Simulation summary

According to r2SCAN meta-GGA, Pb substituting for Sc (site 1 of 2) in GaSc3O6 (space group R-3) (1 in 12) has a lattice constant a of 5.275 Å, a lattice constant c of 15.04 Å, a mean distance from the doped site to its 6 nearest neighbours of 2.291 Å and a change in volume per atom of 3.864 %.
According to DFT (PBEsol), a Ru dopant on a Mn site (Ru_Mn) (site 1 of 2) in MgMn4O6 (space group P-1) (1 in 12) has a lattice constant a of 5.153 Å, a lattice constant b of 5.108 Å, a lattice constant c of 5.763 Å, a mean distance from the doped site to its 4 nearest neighbours of 2.069 Å and a change in volume per atom of -2.720 %.
At the DFT (PBE) level, Ga2AlAs3 (space group Imm2) shows a lattice constant a of 4.066 Å, a lattice constant b of 12.18 Å, a lattice constant c of 5.736 Å, a density of 4.572 g/cm³, a mean distance to the nearest neighbour of 2.483 Å and a shortest distance between two atoms of 2.480 Å.
According to r2SCAN meta-GGA, a P dopant on a S site (P_S) (site 3 of 4) in Pb5Sn2S4Se3 (space group Imm2) (25% P) has a lattice constant a of 4.171 Å, a lattice constant b of 5.980 Å, a lattice constant c of 30.27 Å, a mean distance from the doped site to its 6 nearest neighbours of 2.904 Å and a change in volume per atom of -1.849 %.